compound  case  functional  remark  result
isolated neutral Ba–Pb atom pair  lowest state found, impact parameter b = 0, vs. Ecm  scalar-relativistic Hartree-Fock  not checked against measurements; lacks spin-orbit coupling, which matters here  r_min(E = 1 eV) 2.612 angstrom; r_min(E = 3 eV) 2.420 angstrom; r_min(E = 10 eV) 2.043 angstrom; r_min(E = 30 eV) 1.708 angstrom; r_min(E = 100 eV) 1.353 angstrom
an isolated pair of neutral La and W atoms  lowest electronic state found, head-on collision, by centre-of-mass energy  scalar-relativistic Hartree-Fock  not checked against measurements  r_min(E = 1000 eV) 0.761 angstrom; r_min(E = 3000 eV) 0.561 angstrom